| crystal | case | theory | remark | segregation energy from a substitutional site in bulk RhAl (negative if bound) (most stable site) [eV] |
|---|---|---|---|---|
| S_Al at the Σ5 (310)[001] STGB of CsCl-type RhAl | 1 solute atom per 0.84 nm² | PBEsol | not checked against measurements | -1.83 |